Crystal; System; Method; r(Ir–S) for the bond formed in the first product [Å]; Ir–S Mayer bond order in the first product (new bond); q_Hirshfeld(Ir) in product 1 [e]; Length of the new hydrogen–oxygen bond in the second reaction product [Å]; Mayer bond index for the H-O bond formed in the second product
the gas-phase protolysis Ir(acac)(CO)2 + CH3SH → Ir(CH3S)(CO)2 + Hacac; Hacac: acetylacetone (enol), acac: acetylacetonate; ωB97X-D3(BJ); 2.28; 0.85; 0.00; 1.01; 0.86